Task: estimate the HSE06 hybrid DFT result for Li₃Cr₂O₅ in P-1.
Answer: calculated energy gap 1.98 eV

Task: estimate the r2SCAN meta-GGA result for NpFe in Fd-3m.
Answer: neptunium 6d density of states at the Fermi energy per eV per neptunium atom 0.097, neptunium 5f density of states at the Fermi energy per eV per neptunium atom 1.04 and iron 3d density of states at the Fermi energy per eV per iron atom 0.34

Task: estimate the r²SCAN+rVV10 shifted to the HSE06 gap result for RbAuInCl₆ in C2.
Answer: refractive index (589 nm, 40° from c) 1.73, refractive index at 589 nm in a direction 54° from the b axis 1.86 and refractive index at 589 nm in a direction 36° from the b axis 1.88

Q: What does r²SCAN+rVV10 give for CuSeO₄·5H₂O in P-1?
A: The B/G is 2.42, the longitudinal sound velocity is 4.68 km s⁻¹, the transverse sound velocity is 2.42 km s⁻¹, the mean sound velocity v_m is 2.71 km s⁻¹, the θ_D is 392 K and the κ_L,min is 1.3 W/(m·K).